DFT results

According to RPBE//rev-vdW-DF2, the reaction MoF6* + B* → MoF5* + BF* on Mo(110) precovered with 23.2 B per nm² (1.12 nm² of surface per periodic cell) (remark: a ligand has nearly left the adsorbed molecule; only an estimate, as no saddle converged; the top lies below the separated reactants or products) has a reverse activation barrier from the separately adsorbed products of 1.08 eV.